We ran GGA-PBE on ThBC (Cmcm, no. 63) and found that its net magnetic moment μ is 0.00 μB/atom.
We ran r2SCAN, of the electrons alone, at long wavelengths on Li3La3W2O12 (P1, no. 1) and found that its index of refraction is 2.089 and its n_max − n_min is 0.053.
When dolomite-type BaTi(BO3)2 is calculated with r²SCAN, the r2SCAN electronic dielectric constant is 3.82.
When TlInBi (P63/mmc, no. 194) is calculated with anisotropic Eliashberg theory in PBEsol, the superconducting transition temperature from anisotropic Eliashberg theory is 4.1 K.